Computed values

LiScN2Cl2 (P21/c, no. 14) by PBE => heat of formation -1.26 eV per atom
HfAl (P-6m2, no. 187) by PBEsol (remark: without LO-TO splitting) => maximum zone-center phonon frequency (no LO-TO splitting) 295 cm-1
BaSrHf2O6 (P4/mmm, no. 123), (001) plane strained biaxially by +2% by PBE => lattice parameter a 4.249 Å, unit-cell edge length c 8.257 Å, crystal density 7.552 g/cc, average distance from each atom to its closest neighbor 2.263 Å, shortest Ba nearest-neighbour distance 2.995 Å, distance from barium to the furthest atom in its first coordination sphere 3.004 Å
Hg2B (P42/mnm, no. 136) by PBEsol => DOS within ~0.2 eV of EF 0.346 states/eV per atom
SnGe2Se3 (P-3m1, no. 164), (0001) plane strained biaxially by +0.5% by PBE => (0001) out-of-plane strain -0.427 %
La2ZnTiO6 (Fm-3m, no. 225) by SevenNet-l3i5 (machine-learned potential) => lowest Γ-point phonon frequency excluding acoustic modes (imaginary reported as negative) -245.1 cm-1
Zn2GaIn3O8 (R-3m, no. 166) by PBEsol => C33 260.9 GPa, C44 59.26 GPa, isotropic Poisson ratio (VRH) 0.319, polycrystalline longitudinal sound velocity 6.051 km/s, transverse sound velocity vt of the polycrystalline aggregate 3.117 km/s, Debye temperature from elastic constants 451.9 K
FePd9 (P-6m2, no. 187), in the FeCo9 lattice by revPBE => net spin moment 0.31 μB per atom
ZrBr2, sheet by WC => harmonic mean of the directional hole effective masses 0.934 m_0
W2MoS9 (Cmmm, no. 65), at 0.5 GPa by LDA => DOS within ~0.4 eV of EF 0.625 states/eV per atom
Mo2SSe2Te (P3m1, no. 156) by HSEsol (remark: doubtful: the step to a band edge, which was taken from another method's bands, may not hold here) => calculated Eg 0.00 eV
PbSnCl4 (C2/m, no. 12) by rev-vdW-DF2 => CBM effective mass 0.78 m_0